- the reaction Si3H8* → SiH3SiH2* + SiH3* on Ru/Si-terminated CsCl-type RuSi(110): harmonic transition-state theory on optB88-vdW//rev-vdW-DF2 (remark: the same calculation in rev-vdW-DF2 missed its lab check on barriers; an adsorbate has partly split; the barrier may be too low, as DFT didn't follow the whole path; it probably has a faster way to split) log10 k<sub>f</sub>(200 °C) in s⁻¹ 2.6, log10 k<sub>f</sub>(300 °C) in s⁻¹ 4.6, log10 k<sub>f</sub>(400 °C) in s⁻¹ 5.9
- the reaction Si3H8* → SiH3SiH2* + SiH3* on Ni/Si-terminated NiSi(111) precovered with 2.6 Si per nm², 1.16 nm² cell: harmonic transition-state theory on rev-vdW-DF2 (remark: this method missed its lab check on clean surfaces' barriers; DFT didn't follow the whole path) log10 k<sub>f</sub>(200 °C) in s⁻¹ 5.1, log10 k<sub>f</sub>(300 °C) in s⁻¹ 6.0, log10 k<sub>f</sub>(400 °C) in s⁻¹ 6.7, log10 of the backward rate constant in site⁻¹ s⁻¹ at 300 °C and unit coverages -2.2, log10 of the probability of reaction per surface impingement from the gas at 300 °C -6.1